At the DD-PBE0 on HSE06 geometries level, interstitial N in wurtzite ZnO (P63mc) (charge 0, spin 1/2, about Cs symmetry, nucleus: O with 4 Zn at 1.95 to 1.99 Å, 3.75 Å from the atom with the most spin, mean of 2 alike) shows a ¹⁷O A_iso of -3.48 MHz, a ¹⁷O anisotropic HFCC A_aniso (A∥ = A_iso + 2A_aniso) of -1.03 MHz, a ¹⁷O quadrupole coupling constant of 1.28 MHz and an integrated spin magnetization in the atom's Voronoi volume of 0.005 electrons.
According to DD-RSH-CAM, the Co interstitial in hafnium(IV) silicate (I4_1/amd, No. 141) (remark: a lower state may be missing; the carriers may be the host's own; a charge may not be stable; this method missed its lab check) has a highest stable charge state of 4 e.
At the HSE06-D3(BJ)//r2SCAN+rVV10 level, the reaction H2O → OH* + H* (dissociative adsorption) on bare Ge(100), with buckled dimers (p(2×2)) (1.28 nm² cell) (remark: not checked against measurements) shows an energy of adsorption before reaction, with negative values for bound states of -0.57 eV, an overall reaction energy, from the separated reactants to the product of -0.90 eV and a reaction energy for the lowest-energy site found, from separated reactants to product of -1.12 eV.
According to r2SCAN+rVV10//rev-vdW-DF2, SiCl2* → SiCl* + Cl* on a NiSi(111) slab (Ni/Si-terminated) with a preadsorbed Cl coverage of 3.5 nm⁻² (1.16 nm² cell) (remark: the same calculation in rev-vdW-DF2 missed its lab check on clean surfaces' barriers; the saddle has no imaginary mode on a rigid slab; the surface itself rearranges) has an E_a from the adsorbed reactant of 0.17 eV and a TS energy shift, covered minus clean surface, gas-referenced of 0.37 eV.
At the r2SCAN with half a core hole level, the O atom (of those within 4 Å) whose 1s level changes most at an O vacancy (charge +2) in amorphous In-Ga-Zn oxide (In:Ga:Zn = 3:1:2) (remark: such values missed their lab check; a learned potential made the glass; some sites aren't minima in HSE06; some sites include a lasting rearrangement of the glass) shows an O K-edge XANES onset shift vs. the same atom without the defect (max of 29 sites) of 0.65 eV, a 1σ dispersion of the change in onset position of the oxygen K absorption edge over 29 sites of 0.47 eV, an average defect-induced shift in the absorption onset of the O K edge, same atom with and without the defect, for the 6 absorbing sites bonded to 2 In, 1 Ga and 1 Zn of -0.13 eV, a mean shift of the O K-edge absorption onset for the 5 sites coordinated by 2 In and 2 Zn, relative to the same atom in the defect-free structure of -0.14 eV, an O K-edge NEXAFS onset shift from the defect-free reference at the same atom, averaged over 3 sites with 3 In nearest neighbors of -0.29 eV and an average defect-induced shift in the absorption onset of the O K edge, same atom with and without the defect, for the 3 absorbing sites bonded to 1 In, 1 Ga and 1 Zn of -0.48 eV.
At the r2SCAN+rVV10 level, a short-circuited metal-insulator-metal stack (metal: W(110), insulator: wurtzite Al0.67Sc0.33N(0001)) (8 cation planes thick, ordered alloy with zigzag chains of the rarer cation, bcc W strained to fit the film, abrupt single-domain model, with 1 N added for each outermost cation at its top interface, polarized away from the top interface, planes counted from the interface that the polarization points away from) (remark: not checked against measurements; an electrode reconstructed) shows a DOS at the Fermi level in cation layer 1 of 0.0071 per eV per cation, a DOS at the Fermi level in cation layer 2 of 0.0010 per eV per cation, a DOS at the Fermi level in cation layer 3 of 0.00016 per eV per cation, a DOS at the Fermi level in cation layer 4 of 6.4e-05 per eV per cation, a DOS at the Fermi level in cation layer 5 of 0.00028 per eV per cation and a DOS at the Fermi level in cation layer 6 of 0.0012 per eV per cation.
According to ωB97M-V/C-PCM//B3LYP-D4, attack of H2O2 on the oxidized hafnium nitride surface model HfF3-NH2 in water that cleaves Hf–N and leaves O–O intact (3 further explicit waters, etchant at 1 mol/L, a path on which the metal first binds the new group) (remark: this method missed its lab check; includes the metal's uptake of water; the metal may hold too few waters) has a relative Gibbs energy of the pre-reactive complex (25 °C, separated reactants as zero) of -183.4 kJ/mol, a ΔG of TS1 for Hf-O bond formation at 25 °C with respect to the separate reactants of -159.4 kJ/mol, a free energy of intermediate 1 (bond not yet cleaved, new ligand other than water bound to the metal) at 25 °C with respect to the separated reactants of -169.5 kJ/mol, a Gibbs free energy of TS2 (3 H transfers) relative to the separated reactants at 25 °C of -150.4 kJ/mol, a G(INT2) − G(separated reactants) at 25 °C (bond intact, new non-aqua ligand on the metal) of -196.6 kJ/mol and a relative Gibbs energy of TS3 (Hf-N scission and H transfer, 25 °C, separated reactants = 0) of -153.4 kJ/mol.
According to r2SCAN on r2SCAN+rVV10 geometries, 2H-phase MoTe2 (P63/mmc) with 12.5% substitution of V for Mo (dopant density 1.6×10²¹ cm⁻³) (bulk layered crystal, periodic array of neutral dopants, at the undoped r2SCAN+rVV10 lattice, no spin-orbit coupling) (remark: not checked against measurements; one dopant per cell can't show mixed charge states) has a number of free holes per dopant atom of 1.